Calculated properties

r²SCAN+rVV10//rev-vdW-DF2 run on dissociation of adsorbed BH into adsorbed B and H on Ir(100) (remark: the same calculation in rev-vdW-DF2 missed its lab check; the saddle is mainly another motion than the bond's breaking) finished: barrier height from the adsorbed reactant to the transition state = 0.22 eV
r²SCAN run on amorphous Ga2O3, Ga atom (bonded to 4 O; 3.09 Å from the defect) at an O vacancy (charge 0; the missing O was bonded to 3 Ga; nearest metals Ga at 1.6 Å, Ga at 1.8 Å, Ga at 2.1 Å, Ga at 3.1 Å and Ga at 3.3 Å) (remark: such values missed their lab check; a learned potential made the glass) finished: ⁷¹Ga C_Q = 17.7 MHz, quadrupolar asymmetry parameter η_Q = 0.88
LAK on r²SCAN geometries run on amorphous indium gallium zinc oxide with an atomic ratio of In:Ga:Zn = 1:1:4, Zn atom (bonded to 4 O; 3.64 Å from the defect) (the lower in coupling of 2 such) at interstitial H (charge -1; as a hydroxyl; nearest metals Ga at 2.4 Å, Ga at 2.6 Å, Ga at 2.6 Å, Zn at 2.7 Å and Zn at 2.8 Å) (remark: such values missed their lab check; a learned potential made the glass; it may ionize in a larger cell; metals trap two of the electrons, and in HSE06 such forms are almost never as stable as charge +1; includes a lasting rearrangement of the glass) finished: ⁶⁷Zn quadrupole coupling constant (C_Q) = 27.3 MHz
harmonic transition-state theory on r²SCAN+rVV10//rev-vdW-DF2 run on reaction Ru(dmpd)2* → Ru(CH3C(CH)CHC(CH2)CH3)(dmpd)* + H* on Ru(0001) precovered with 5.0 O per nm², 1.59 nm² cell, dmpd: 2,4-dimethylpentadienyl (remark: the same calculation in rev-vdW-DF2 missed its lab check on clean surfaces' barriers; may be too fast, as any rise to the separated fragments isn't counted) finished: decadic logarithm of the forward rate coefficient in s⁻¹ at 200 °C = 11.4, decadic logarithm of the forward rate coefficient in s⁻¹ at 300 °C = 11.8, decadic logarithm of the forward rate coefficient in s⁻¹ at 400 °C = 12.1
HSE06 run on oxygen vacancy near the Al2O3/Al0.25Ga0.75N(0001) interface, 0.8 Å into amorphous Al2O3 from interface 1, Ga face (0001) of Al0.25Ga0.75N against Al2O3, site bonded to 2 Al + 1 Ga (remark: one site in one model) finished: smallest Al-Al interatomic distance across the vacant site (charge state +1) = 3.09 Å, maximum on-site spin moment from Hirshfeld partitioning, on Ga, charge state +1 = 0.40 μB
LAK on r²SCAN geometries run on amorphous indium gallium zinc oxide with an atomic ratio of In:Ga:Zn = 2:1:2, In atom (bonded to 5 O; 3.85 Å from the defect) (the lower in coupling of 2 such) at an O vacancy holding one H (charge +1; as H on metal; the missing O was bonded to 2 In and 1 Ga; nearest metals In at 2.0 Å, Ga at 2.0 Å, In at 2.1 Å, Ga at 3.2 Å and Zn at 3.6 Å) (remark: such values missed their lab check, which had only other elements; a learned potential made the glass; includes a lasting rearrangement of the glass) finished: ¹¹⁵In NQCC (C_Q) = -300 MHz
optB88-vdW//rev-vdW-DF2 run on reaction Ni(iPr-dad)2(g) → Ni(s) + 8 C(s) + 2 N2(g) + 8 CH4(g), iPr-dad: 1,4-diisopropyl-1,4-diazabutadiene (remark: this method missed its lab check, putting depositions too far uphill) finished: reaction energy without zero-point or thermal corrections = -4.61 eV, ΔG at 200 °C with each gas at 1 bar = -11.37 eV, ΔG at 300 °C with each gas at 1 bar = -12.62 eV, ΔG at 400 °C with each gas at 1 bar = -13.84 eV
HSE06 run on corundum (alumina), Al_i, total spin moment of 1 μB in the 0 charge state and 0 μB in the -1 charge state, with a metastable structure in the 0 charge state (remark: such values missed their lab check) finished: emission FWHM at 0 K for hole capture in charge state -1 = 0.65 eV
DLPNO-CCSD(T)/CBS//B3LYP-D4 plus ωB97M-V/SMD solvation run on the aqueous cleavage of the Si-O bond of Si(SiH3)3-OH (a cluster model of silicon) by F⁻, 3 further explicit waters, etchant at 1 mol/L, associative path (remark: this method missed its lab check; in ωB97M-V/SMD it lies below a neighboring minimum, so is no barrier from that side) finished: ΔG‡ of TS2 (Si–O scission with 2 H transfers, 25 °C) measured from the separated reactants = 92.9 kJ/mol
r²SCAN run on carbon (C) in Fd-3m, Pd_C, net spin moment: 3 μB for charge -1, 2 μB for charge -2 (remark: one charge would lose its carrier to a band; this method missed its lab check) finished: E(-/2-) - E_VBM = 4.60 eV, E_CBM - E(-/2-) = -0.25 eV
HSE06 on r²SCAN geometries run on underdense amorphous InGaZnO4 of density 5.53 g/cm³, In atom (bonded to 6 O; to 5 O without the defect; 2.77 Å from the defect) at interstitial H (charge +1; as a hydroxyl; nearest metals In at 2.7 Å, In at 2.8 Å, In at 3.0 Å, Ga at 3.2 Å and Ga at 3.3 Å) (remark: such values missed their lab check, which had only other elements; a learned potential made the glass; includes a lasting rearrangement of the glass) finished: ¹¹⁵In NQCC (C_Q) = -204 MHz
r²SCAN+rVV10 run on 3-atom titanium nucleus on the surface of monolayer MoSe2, best structure from the search, no reaction with the substrate (remark: this method missed its lab check; rests on an intact structure that is metastable against reacting with the surface) finished: E_b = [n E_adatom/slab − E_cluster/slab − (n − 1) E_slab]/n = 1.01 eV, adatom detachment energy (one atom, final state an isolated adatom) = 2.25 eV, energy per atom relative to the bulk metal = 1.89 eV, per-atom atomization energy of the supported cluster, to free atoms and the bare surface = 2.98 eV
ωB97M-V/SMD//B3LYP-D4 with no outer waters run on aqueous conversion of [Te(C4H3O6)(OH)4]⁻ (octahedral, singlet, ligand bound by 2 alcohol O, protonated at carboxyl O) to [TeO(C4H4O6)(OH)3]⁻ (octahedral, singlet, ligand bound by 2 alcohol O, protonated at carboxyl O ×2), balanced by liquid water; ligand, in any protonation state: L-tartrate (remark: not checked against measurements) finished: ΔG° at 25 °C = 7.6 kJ/mol
PBEsol ΔSCF on r²SCAN+rVV10 geometries run on bare Pt(111) slab, C atom (bonded to 3 F and C; C-F 1.33 to 1.35 Å, C-C 1.53 Å) of intact adsorbed hexafluoroacetylacetone (enol), θ = 0.94 nm⁻² (remark: not checked against measurements) finished: core-level C 1s binding-energy shift (relative to C bonded to 3 F and C in gaseous Hhfac, 1.32, 1.34, 1.35 and 1.54 Å from its heavy neighbours, after adding the adsorbate-free surface's work function) = -2.00 eV
RPBE//r²SCAN+rVV10 run on Cl-terminated Si0.5Ge0.5(100)-(2×1) surface with one Cl per dimer atom, etch step Cl(g) → Cl (on its neighbour Si), with none of the surface's bonds parted (the first reaction of Cl• near the Si-Si back bond of (*Ge)(*GeCl)(*Si)SiCl), surface area of 1.22 nm² per cell (remark: not checked against measurements; its electronic state is in doubt; one random arrangement of the alloy; without the halogen atom's spin-orbit coupling) finished: E(product) − E(separated reactants) = -0.97 eV
r²SCAN+rVV10//rev-vdW-DF2 run on HCl adsorbed on Ru/Si-terminated CsCl-type RuSi(110) precovered with 8.2 Cl per nm², 0.97 nm² cell (remark: the same calculation in rev-vdW-DF2 missed its lab check on clean surfaces; the surface itself rearranges; the layer has a lower arrangement that the search missed; the search may have missed a lower arrangement of the layer; it binds differently on the clean surface) finished: weakening of adsorption relative to the clean surface (positive if weaker) = 0.11 eV